DFT results

Crystal	Symmetry	Functional	Elastic tensor component C44 [GPa]	Poisson's ratio (Voigt–Reuss–Hill average)	Longitudinal wave velocity of the polycrystalline aggregate [km/s]	S-wave velocity of the polycrystalline material [km/s]	Elastic Debye temperature θD [K]
Zr6GeBi2	P-62m	PET-OMat-S (machine-learned potential)	53.51	0.303	4.382	2.329	272.8